Computed values

Q: What does HSE06 on r²SCAN geometries give for an O atom (bonded to 1 In and 2 Ga; 3.01 Å from the defect) at an O vacancy holding two H (charge +2; as one H on metal and a hydroxyl; the missing O was bonded to 3 In and 1 Zn; nearest metals In at 1.8 Å, Zn at 2.0 Å, In at 2.4 Å, In at 2.6 Å and Ga at 3.5 Å) in InGaZnO<sub>4</sub> in the amorphous phase (remark: such values missed their lab check; a learned potential made the glass; includes a lasting rearrangement of the glass)?
A: The ¹⁷O quadrupole coupling constant (C_Q) is 5.76 MHz.